{"formula": "HfSi5Ge6", "sg": "Cm", "xc": "PBE", "⟨d_NN⟩ (Hf site, 4-fold coordination) [Å]": 2.634}
{"formula": "HfSn2N4", "sg": "Pm", "xc": "PBE", "⟨d_NN⟩ (Hf site, 4-fold coordination) [Å]": 2.062}
{"formula": "Ge5HfN8", "sg": "Pm", "xc": "PBE", "⟨d_NN⟩ (Hf site, 4-fold coordination) [Å]": 2.007}
{"formula": "HfSi3C3Sn", "sg": "Cm", "xc": "PBEsol", "⟨d_NN⟩ (Hf site, 4-fold coordination) [Å]": 2.349}
{"formula": "HfGe2SiO8", "sg": "C2", "xc": "PBEsol", "⟨d_NN⟩ (Hf site, 4-fold coordination) [Å]": 1.936}
{"formula": "In2GeHfO7", "sg": "Cm", "xc": "PBEsol", "⟨d_NN⟩ (Hf site, 4-fold coordination) [Å]": 1.959}
{"formula": "HfSiO4", "sg": "P2", "xc": "PBEsol", "⟨d_NN⟩ (Hf site, 4-fold coordination) [Å]": 1.963}
{"formula": "Mg2HfSiO6", "sg": "Cc", "xc": "PBEsol", "⟨d_NN⟩ (Hf site, 4-fold coordination) [Å]": 1.992}
{"formula": "HfSi2N4", "sg": "Cc", "xc": "PBE", "⟨d_NN⟩ (Hf site, 4-fold coordination) [Å]": 2.095}
{"formula": "Ge3Hf3N8", "sg": "Pm", "xc": "PBEsol", "⟨d_NN⟩ (Hf site, 4-fold coordination) [Å]": 2.031}